{"formula": "ordered Cd₀.₂₅Zn₀.₇₅S₀.₅Te₀.₅", "sg": "Cmm2", "case": "uniaxial [001] strain of +0.5%", "xc": "r2SCAN meta-GGA", "longest S bond length in the first coordination shell [Å]": 2.569, "mean transverse normal strain [%]": -0.184}
{"formula": "Li₃V₃S₅Se", "sg": "Cm", "case": "biaxially strained by -0.75% in the (001) plane", "xc": "DFT (PBEsol)", "longest S bond length in the first coordination shell [Å]": 2.660, "perpendicular strain ε_⊥ along the (001) normal [%]": 0.626}
{"formula": "HfSSe", "sg": "P2/m", "case": "biaxially strained by +0.75% in the (100) plane", "xc": "PBE+D3(BJ)", "longest S bond length in the first coordination shell [Å]": 2.555, "perpendicular strain ε_⊥ along the (100) normal [%]": -0.298}
{"formula": "ordered HfSnSe₀.₅S₃.₅", "sg": "P1", "case": "biaxially strained by +0.5% in the (001) plane", "xc": "DFT (PBEsol)", "longest S bond length in the first coordination shell [Å]": 2.852, "perpendicular strain ε_⊥ along the (001) normal [%]": -0.415}
{"formula": "insoluble anhydrite (calcium sulphate)", "xc": "r2SCAN meta-GGA", "longest S bond length in the first coordination shell [Å]": 1.475}
{"formula": "TaVS₅", "sg": "Pm", "case": "pressure: 7.5 GPa", "xc": "DFT-LDA", "longest S bond length in the first coordination shell [Å]": 2.384, "relative volume change [%]": -15.75}
{"formula": "ordered MoS₀.₂₅Se₁.₅Te₀.₂₅", "sg": "Pm", "case": "uniaxial [010] strain of +3%", "xc": "PBE+D3(BJ)", "longest S bond length in the first coordination shell [Å]": 2.429, "mean transverse normal strain [%]": -0.579}
{"formula": "TaNbS5", "sg": "Amm2", "xc": "DFT (PBE)", "longest S bond length in the first coordination shell [Å]": 2.565}
{"formula": "Cs₂FeGaS₄", "sg": "C2", "case": "biaxially strained by +3% in the (001) plane", "xc": "DFT-LDA", "longest S bond length in the first coordination shell [Å]": 2.268, "perpendicular strain ε_⊥ along the (001) normal [%]": -1.123}
{"formula": "HgMnS₂", "sg": "Cm", "case": "biaxially strained by -1.6% in the (001) plane", "xc": "DFT (PBE)", "longest S bond length in the first coordination shell [Å]": 2.572, "perpendicular strain ε_⊥ along the (001) normal [%]": 1.354}
{"formula": "LiNbSO", "sg": "Pmm2", "xc": "DFT (PBE)", "longest S bond length in the first coordination shell [Å]": 2.401}
{"formula": "NbW₂MoS₈", "sg": "Pmm2", "case": "biaxially strained by +1% in the (010) plane", "xc": "PBE+D3(BJ)", "longest S bond length in the first coordination shell [Å]": 2.460, "perpendicular strain ε_⊥ along the (010) normal [%]": -0.251}
{"formula": "Co₂NiSn₂S₂", "sg": "C2/m", "case": "uniaxial [001] strain of +2%", "xc": "DFT (PBEsol)", "longest S bond length in the first coordination shell [Å]": 2.150, "mean transverse normal strain [%]": -0.522}
{"formula": "CrPtS₄", "sg": "P2/m", "case": "uniaxial [001] strain of +1.5%", "xc": "rev-vdW-DF2", "longest S bond length in the first coordination shell [Å]": 2.417, "mean transverse normal strain [%]": -0.484}
{"formula": "NaAu₃S₂", "sg": "C2/m", "case": "pressure: 1.5 GPa", "xc": "r2SCAN meta-GGA", "longest S bond length in the first coordination shell [Å]": 2.346, "relative volume change [%]": -5.625}
{"formula": "marcasite iron disulphide", "case": "uniaxial [001] strain of +0.8%", "xc": "DFT (PBE)", "longest S bond length in the first coordination shell [Å]": 2.263, "mean transverse normal strain [%]": -0.171}
{"formula": "TaMoS₄", "sg": "C2/m", "case": "uniaxial [010] strain of +3%", "xc": "PBE+D3(BJ)", "longest S bond length in the first coordination shell [Å]": 2.459, "mean transverse normal strain [%]": -0.519}
{"formula": "Cd₇S₃Se₂Te₂", "sg": "Imm2", "case": "biaxially strained by -1% in the (010) plane", "xc": "DFT (PBE)", "longest S bond length in the first coordination shell [Å]": 2.600, "perpendicular strain ε_⊥ along the (010) normal [%]": 0.930}
{"formula": "TaOS", "sg": "Pmn2₁", "case": "pressure: 3 GPa", "xc": "DFT (PBEsol)", "longest S bond length in the first coordination shell [Å]": 2.521, "relative volume change [%]": -2.655}
{"formula": "TaMo₂ReS₈", "sg": "P2/m", "case": "pressure: 4.5 GPa", "xc": "r²SCAN+D3(BJ)", "longest S bond length in the first coordination shell [Å]": 2.428, "relative volume change [%]": -7.150}
{"formula": "NbWS2Se2", "sg": "Pm", "case": "-1.5% uniaxial strain along [010]", "xc": "PBE+D3(BJ)", "longest S bond length in the first coordination shell [Å]": 2.442, "mean transverse normal strain [%]": 0.285}
{"formula": "ordered MoS₀.₅Se₁.₅", "sg": "Imm2", "xc": "r²SCAN+D3(BJ)", "longest S bond length in the first coordination shell [Å]": 2.416}
{"formula": "SnPtS4", "sg": "C2/m", "case": "+1% biaxial strain in the (100) plane", "xc": "PBE+D3(BJ)", "longest S bond length in the first coordination shell [Å]": 2.588, "perpendicular strain ε_⊥ along the (100) normal [%]": -1.447}
{"formula": "barium zinc oxysulfide", "sg": "Cmcm", "case": "biaxially strained by +3.6% in the (100) plane", "xc": "DFT (PBEsol)", "longest S bond length in the first coordination shell [Å]": 2.306, "perpendicular strain ε_⊥ along the (100) normal [%]": -1.926}
{"formula": "ordered GeS₀.₅Se₀.₅", "sg": "P2₁/m", "case": "uniaxial [100] strain of -2.4%", "xc": "rev-vdW-DF2", "longest S bond length in the first coordination shell [Å]": 2.502, "mean transverse normal strain [%]": 0.688}
{"formula": "LiCrS2", "sg": "C2/m", "case": "+1.6% biaxial strain in the (001) plane", "xc": "DFT (PBEsol)", "longest S bond length in the first coordination shell [Å]": 2.586, "perpendicular strain ε_⊥ along the (001) normal [%]": -0.944}
{"formula": "NiGa2S4", "sg": "C2/m", "case": "+0.5% uniaxial strain along [010]", "xc": "rev-vdW-DF2", "longest S bond length in the first coordination shell [Å]": 2.395, "mean transverse normal strain [%]": -0.123}
{"formula": "Ag₂Cu₂OS", "sg": "Cmm2", "case": "uniaxial [100] strain of -2%", "xc": "DFT (PBE)", "longest S bond length in the first coordination shell [Å]": 2.360, "mean transverse normal strain [%]": 0.827}
{"formula": "W₃ReS₈", "sg": "Pmm2", "case": "uniaxial [001] strain of +2.4%", "xc": "PBE+D3(BJ)", "longest S bond length in the first coordination shell [Å]": 2.461, "mean transverse normal strain [%]": -0.399}
{"formula": "CsFeS₂", "sg": "Immm", "xc": "r2SCAN meta-GGA", "longest S bond length in the first coordination shell [Å]": 2.239}
{"formula": "Hf3ZrSe3STe4", "sg": "Cm", "case": "+1.6% uniaxial strain along [010]", "xc": "PBE+D3(BJ)", "longest S bond length in the first coordination shell [Å]": 2.558, "mean transverse normal strain [%]": -0.315}
{"formula": "ordered Mo₀.₂₅W₀.₇₅S₁.₅Se₀.₅", "sg": "Cm", "case": "uniaxial [001] strain of -1.6%", "xc": "PBE+D3(BJ)", "longest S bond length in the first coordination shell [Å]": 2.414, "mean transverse normal strain [%]": 0.278}